triclinic C8H9NO in No. 2 by r²SCAN+rVV10 (remark: doubtful: it includes the strain energy of another functional's geometry) => heat of formation -0.20 eV per atom